NiPdZn10 (space group Imm2) | r2SCAN | atomic volume 13.5 Å³ per atom